Computed values

crystal  functional  remark  result
P21/c As2Se3(010) on P2/c ZnWO4(110)  r2SCAN+rVV10 with HSE06 band edges  -  valence-band offset (As2Se3 minus ZnWO4) 2.86 eV; conduction-band offset (As2Se3 minus ZnWO4) 0.48 eV
Hf-terminated SrHfO3 (101) with a Li (110) overlayer  r2SCAN+rVV10  this method failed a lab check: a work of adhesion's change between two substrates  work of separation 1.19 J m-2; effective work of adhesion min(W_sep, 2γ_metal) 1.10 J m-2; contact angle θ 0 °
a-Ti0.8Sc0.2O1.9/Si insulator-semiconductor interface  dielectric-dependent PBE0  a learned potential made the glass; this method failed its lab check  theoretical E_g of the dielectric 4.771 eV
WSeTe on MoSSe  r2SCAN+rVV10  -  binding energy per unit area 17.82 meV/Å²; van der Waals gap 3.778 angstrom; interface dipole Δ -0.092 eV
crystalline Re3Hf on top of a-Al2O3, with 7 O/nm² at the interface  r2SCAN meta-GGA  a learned potential made the glass; this method failed its lab check  effective work function (EWF) 4.565 eV
Ag(001) on MoC(10−10) (tungsten carbide structure)  r2SCAN+rVV10  -  work of separation 2.41 J m-2; effective work of adhesion min(W_sep, 2γ_metal) 2.41 J m-2; contact angle θ 31 °; interlayer distance at the interface 2.04 angstrom
Mn3Pt on amorphous SiO2  r2SCAN meta-GGA  a learned potential made the glass  effective work function (EWF) 4.334 eV; vacuum work function of the separated metal slab 4.662 eV; work of adhesion W_ad for rigid separation 0.627 J m-2
Pm-3m HfRu (110) on Pna21 BeSiN2 (010)  r2SCAN+rVV10  this method failed a lab check: work of separation  work of separation 2.94 J m-2
a-Hf0.8Nb0.2O2.1/4H-SiC insulator-semiconductor interface  dielectric-dependent PBE0  a learned potential made the glass  theoretical E_g of the dielectric 5.549 eV
Fm-3m MgO (100) on P-3m1 BaMg2P2 (10-11)  r2SCAN+rVV10 with HSE06 band edges  -  valence-band offset (MgO minus BaMg2P2) -2.52 eV; conduction-band offset (MgO minus BaMg2P2) 2.42 eV
I41/amd TaBO4 (100) on P4mm BaTiO3 (110)  r2SCAN+rVV10  -  work of separation 2.10 J m-2; minimum interfacial distance 2.02 angstrom; interface dipole Δ 2.31 eV
Fd-3m Si (100) on R-3m NaTmS2 (10-14)  r2SCAN+rVV10 with HSE06 band edges  4f levels left out  valence-band offset (Si minus NaTmS2) 1.86 eV; conduction-band offset (Si minus NaTmS2) -0.19 eV
Ta2B (101) with a Re (0001) overlayer  r2SCAN+rVV10  -  work of separation 5.32 J m-2; effective work of adhesion min(W_sep, 2γ_metal) 5.32 J m-2; contact angle θ 49 °; interlayer distance at the interface 1.93 angstrom
Zn on top of AlAs (110)  r2SCAN with HSE06 band edges  this method failed a lab check: a barrier's change between two contacts on one III–V crystal; this method failed a lab check: a barrier's change between two nitrides or other such compounds on Si or Ge  n-type Schottky barrier 0.96 eV; p-type Schottky barrier 1.03 eV
RhSi on AlSb(001)  r2SCAN meta-GGA  -  interfacial energy γ 0.86 J m-2
P6/mmm YB2 (11-20) on P4/nmm BiOF (001)  r2SCAN+rVV10  this method failed a lab check: work of separation  work of separation 1.22 J m-2